DFT results

r²SCAN ΔSCF on r²SCAN+rVV10 geometries gives a Fe atom (in FeHS; bonded to S, and to 2 O of the surface) of the adsorbed product of the step O-Fe(C5H5)* + H2S → O-Fe(SH)* + CpH (earlier: FeCp2 binds at O-H and loses Cp as CpH) on α-cristobalite SiO2(101) with 4.9 single silanols per nm² (coverage 0.61 per nm²) (remark: not checked against measurements; the product may have lower forms; about the mean of a spin-split line; functionals disagree widely; less sure for a transition metal in a compound) an initial-state part of the Fe 2p3/2 shift (relative to Fe bonded to 10 C in gaseous FeCp2) of 2.11 eV.